Computed values

an O vacancy near the interface of amorphous HfO2 on amorphous InGa3Zn2O8, 5.0 Å into the amorphous InGa3Zn2O8 from interface 2, at a site bonded to 2 Ga + 1 In by HSE06 (remark: one site in one model; one charge is only metastable; a nearby site is lower; a lower state of another sort isn't counted; includes a wider rearrangement of the stack; not converged with the cell's size; a lower structure may be missing; this method missed its lab check; includes rebonding) -> vertical defect level above the valence band edge of amorphous InGa3Zn2O8, charge state +1 to +2 1.26 eV, E_rel (q: +1 → +2, after the vertical transition) 3.04 eV, offset ΔQ of the potential energy minima in the configuration coordinate diagram, +2/+1 30.2 amu^½ Å